Simulation summary

monoclinic N6 Na3 Pu1 U2 (C2/m, monoclinic)
functional: HSE06
computed band gap: 2.04 eV

rhombohedral La2 Mg1 O6 Pd1 (R-3, rhombohedral)
functional: r2SCAN
electron mass (in the ab plane): 2.0 m_e
electron mass (along c): 1.5 m_e

trigonal Cl6 In1 Pu2 (P-31m, trigonal)
functional: r²SCAN+rVV10
formation energy: -2.08 eV per atom

monoclinic Ca1 Ni1 O8 S2 (C2/m, monoclinic)
functional: r²SCAN+U
elastic constant (C44): 63.1 GPa
elastic constant (C55): 41.8 GPa
elastic constant (C66): 32.2 GPa
elastic constant (C15): -18.1 GPa
elastic constant (C25): -5.6 GPa
elastic constant (C35): -1.9 GPa

hexagonal As1 Hf1 Ni1 (P-6m2, hexagonal)
functional: r2SCAN
absorption of a small sphere in water (400 to 700 nm): 13 μm²/μm³
absorption of a small sphere in water (700 to 1350 nm): 5.9 μm²/μm³

tetragonal Ag5 F8 La1 (I-4m2, tetragonal)
functional: r²SCAN shifted to the HSE06 gap
onset of direct absorption at 1 per μm: 3.22 eV
computed onset above band gap: 0.56 eV
onset of direct absorption at 10 per μm: 4.43 eV
direct absorption at 589 nm: 0.00 per μm
efficiency of an ideal solar cell 0.5 μm thick by direct absorption: 2.7 %

orthorhombic Al6 Cu6 In1 (Immm, orthorhombic)
functional: r2SCAN
remark: metallic, and in good metals electrons carry most of the heat
bulk over shear modulus: 3.04
longitudinal sound speed: 5.27 km/s
transverse sound speed: 2.52 km/s
mean sound speed: 2.83 km/s
Debye temperature: 348 K
minimum lattice thermal conductivity: 0.98 W/(m K)

tetragonal Nb14 Rh1 Ta1 (P4/mmm, tetragonal)
functional: r2SCAN
mean interband ε2 from 800 to 2500 nm: 37